cyclo-C(CH2CH3)CH2CH2CH2CH2/CoAl(110) (Al/Co termination); rev-vdW-DF2 (remark: this method missed its lab check; some starts fell apart, so it may be short-lived); formation energy (against CH4(g) and H2(g)) 5.00 eV
atomic Al adsorbed on Co(0001); rev-vdW-DF2 (remark: this method missed its lab check); formation energy (against Al(s)) -0.34 eV
Mo(NO) on Mo(111); rev-vdW-DF2 (remark: this method missed its lab check; some starts fell apart, so it may be short-lived); formation energy (against Mo(s), NH3(g), H2O(g) and H2(g)) 1.09 eV
CH2C adsorbate on the Co/Si-terminated CoSi2(110) facet; r2SCAN+rVV10//rev-vdW-DF2 (remark: the same calculation in rev-vdW-DF2 missed its lab check); formation energy (against CH4(g) and H2(g)) 2.71 eV
O vacancy with two H inside, in amorphous InGaZnO (cation ratio In:Ga:Zn = 4:1:1), mean over sites, E_F = E_CBM, vs. ½O2 and ½H2; HISS (remark: a learned potential made the glass; not checked against measurements); formation energy (charge +2) 2.91 eV; formation energy (charge 0) 4.05 eV
Ti(cyclo[CCHCHCHCH])(N(CH3)2)3 adsorbed on Si-terminated C54-TiSi2(111); rev-vdW-DF2 (remark: this method missed its lab check; the surface itself rearranges); formation energy (against Ti(s), CH4(g), NH3(g) and H2(g)) 8.38 eV
NHN adsorbate on the Hf/N-terminated HfN(100) facet; optB88-vdW//rev-vdW-DF2 (remark: the same calculation in rev-vdW-DF2 missed its lab check; the program warned about an electronic state); formation energy (against NH3(g) and H2(g)) 0.64 eV
SiBrCl adsorbed on Si-terminated ZrSi2(021) (axes c < a < b); optB88-vdW//rev-vdW-DF2 (remark: the same calculation in rev-vdW-DF2 missed its lab check; some starts fell apart, so it may be short-lived); formation energy (against HCl(g), SiH4(g), HBr(g) and H2(g)) -2.57 eV